Simulation summary

crystal & space group & case & theory & remark & average volume per atom [A^3/atom] \\
\hline
Cd2TiSiO6 & #225 & - & r²SCAN & - & 10.1 \\
Cr3P & I-4 & +1% biaxial strain in the (001) plane & GGA-PBE & doubtful & 11.7 \\